Simulation summary

Nickel replacing carbon in 3C-SiC (neutral, 1e20 defects/cm³) was studied in HSE06 (partly with r²SCAN force constants) + T-matrix and Boltzmann transport (remark: the same calculation in r2SCAN missed its lab check; from a small supercell, whose images affect the defect strongly), where its mean phonon-defect scattering rate from the force-constant change alone (2 THz) equals 7.7 ns⁻¹, its mean phonon-defect scattering rate from the force-constant change alone (3 THz) equals 250 ns⁻¹, its mean phonon-defect scattering rate from the force-constant change alone (4 THz) equals 210 ns⁻¹, its mean phonon-defect scattering rate from the force-constant change alone (6 THz) equals 280 ns⁻¹, its mean phonon-defect scattering rate from the force-constant change alone (8 THz) equals 190 ns⁻¹ and its mean phonon-defect scattering rate from the force-constant change alone (12 THz) equals 130 ns⁻¹.

A silicon interstitial in diamond (C) (neutral, 2 unpaired electrons, 1e20 defects/cm³) was studied in PBEsol (partly with r²SCAN force constants) + T-matrix and Boltzmann transport (remark: the same calculation in r2SCAN missed its lab check; leaves out scattering by the defect's spin or reorientation; from a small supercell, whose images affect the defect strongly), where its mean phonon-defect scattering rate from the force-constant change alone (4 THz) equals 0.59 ns⁻¹, its mean phonon-defect scattering rate from the force-constant change alone (6 THz) equals 3.8 ns⁻¹, its mean phonon-defect scattering rate from the force-constant change alone (8 THz) equals 64 ns⁻¹, its mean phonon-defect scattering rate from the force-constant change alone (12 THz) equals 89 ns⁻¹, its mean phonon-defect scattering rate from the force-constant change alone (16 THz) equals 190 ns⁻¹ and its mean phonon-defect scattering rate from the force-constant change alone (24 THz) equals 130 ns⁻¹.

Si on Zn's site in wurtzite ZnO (space group P63mc) (charge +2, no free-carrier scattering, 1e20 defects/cm³) was studied in r²SCAN + T-matrix and Boltzmann transport (remark: this method missed its lab check on dopants that give free carriers; the defect's scattering is probably a little low; the longest shear waves are probably too slow), where its mean phonon-defect scattering rate from the force-constant change alone (0.5 THz) equals 0.022 ns⁻¹ and its mean phonon-defect scattering rate from the force-constant change alone (1 THz) equals 0.35 ns⁻¹.

Within r²SCAN + T-matrix and Boltzmann transport, P on N's site in wurtzite AlN (space group P63mc) (charge +1, 1 unpaired electron, no free-carrier scattering, 1e20 defects/cm³) (remark: this method missed its lab check on dopants that give free carriers; the defect's scattering is probably a little low; leaves out scattering by the defect's spin or reorientation) is found to have a mean phonon-defect scattering rate from the force-constant change alone (2 THz) of 6.6 ns⁻¹, a mean phonon-defect scattering rate from the force-constant change alone (3 THz) of 51 ns⁻¹, a mean phonon-defect scattering rate from the force-constant change alone (4 THz) of 260 ns⁻¹, a mean phonon-defect scattering rate from the force-constant change alone (6 THz) of 200 ns⁻¹, a mean phonon-defect scattering rate from the force-constant change alone (8 THz) of 150 ns⁻¹ and a mean phonon-defect scattering rate from the force-constant change alone (12 THz) of 140 ns⁻¹.

Within PBEsol (partly with r²SCAN force constants) + T-matrix and Boltzmann transport, potassium replacing magnesium in periclase (MgO) (charge -1, no free-carrier scattering, 1e20 defects/cm³) (remark: the same calculation in r2SCAN missed its lab check on dopants that give free carriers; the defect's scattering is probably a little low) is found to have a mean phonon-defect scattering rate from the force-constant change alone (2 THz) of 0.27 ns⁻¹, a mean phonon-defect scattering rate from the force-constant change alone (3 THz) of 1.4 ns⁻¹, a mean phonon-defect scattering rate from the force-constant change alone (4 THz) of 4.4 ns⁻¹, a mean phonon-defect scattering rate from the force-constant change alone (6 THz) of 29 ns⁻¹, a mean phonon-defect scattering rate from the force-constant change alone (8 THz) of 110 ns⁻¹ and a mean phonon-defect scattering rate from the force-constant change alone (12 THz) of 170 ns⁻¹.

Within PBEsol (partly with r²SCAN force constants) + T-matrix and Boltzmann transport, magnesium replacing gallium in beta-Ga2O3 (space group C2/m) (octahedral Ga site, charge -1, no free-carrier scattering, 1e20 defects/cm³) (remark: the same calculation in r2SCAN missed its lab check on dopants that give free carriers; the defect's scattering is probably a little low; the longest shear waves are probably too slow) is found to have a mean phonon-defect scattering rate from the force-constant change alone (1 THz) of 0.034 ns⁻¹.

Within r²SCAN + T-matrix and Boltzmann transport, arsenic replacing aluminum in α-Al2O3 (neutral, 1e20 defects/cm³) (remark: this method missed its lab check) is found to have a mean phonon-defect scattering rate from the force-constant change alone (2 THz) of 0.45 ns⁻¹, a mean phonon-defect scattering rate from the force-constant change alone (3 THz) of 2.5 ns⁻¹, a mean phonon-defect scattering rate from the force-constant change alone (4 THz) of 8.7 ns⁻¹, a mean phonon-defect scattering rate from the force-constant change alone (6 THz) of 84 ns⁻¹, a mean phonon-defect scattering rate from the force-constant change alone (8 THz) of 160 ns⁻¹ and a mean phonon-defect scattering rate from the force-constant change alone (12 THz) of 120 ns⁻¹.

Within PBEsol (partly with r²SCAN force constants) + T-matrix and Boltzmann transport, an aluminum interstitial in c-BAs (charge +1, no free-carrier scattering, 1e20 defects/cm³) (remark: the same calculation in r2SCAN missed its lab check on dopants that give free carriers; rough, as its electronic state depends on the k-points; the force constants are rough) is found to have a mean phonon-defect scattering rate from the force-constant change alone (1.5 THz) of 0.45 ns⁻¹, a mean phonon-defect scattering rate from the force-constant change alone (2 THz) of 1.6 ns⁻¹, a mean phonon-defect scattering rate from the force-constant change alone (3 THz) of 12 ns⁻¹, a mean phonon-defect scattering rate from the force-constant change alone (4 THz) of 71 ns⁻¹, a mean phonon-defect scattering rate from the force-constant change alone (6 THz) of 110 ns⁻¹ and a mean phonon-defect scattering rate from the force-constant change alone (8 THz) of 76 ns⁻¹.